Cu5(NH3)4(CN)6 (space group P21/c)
functional: r²SCAN+rVV10
N–H nearest-neighbor distance: 1.02 Å
C–N nearest-neighbor distance: 1.17 Å
Cu–C nearest-neighbor distance: 1.84 Å
Cu–N nearest-neighbor distance: 1.90 Å

Fr2Sn(NH2)6 (space group P-3)
functional: r²SCAN shifted to the HSE06 gap
long-wavelength refractive index: 1.73
high-frequency dielectric constant ε∞: 2.98
index of refraction at 589 nm: 1.76
birefringence in the long-wavelength limit: 0.040
optical anisotropy Δn (589 nm): 0.051
V-number: 33

La6Ga2N (space group C2/m)
functional: r2SCAN
abs. cross section per particle volume (small sphere in water, 400–700 nm): 20 μm²/μm³
abs. cross section per particle volume (small sphere in water, 700–1350 nm): 5.2 μm²/μm³

Y3Zr3NbN8 (space group R-3m)
functional: r2SCAN
abs. cross section per particle volume (small sphere in water, 400–700 nm): 6.5 μm²/μm³
abs. cross section per particle volume (small sphere in water, 700–1350 nm): 26 μm²/μm³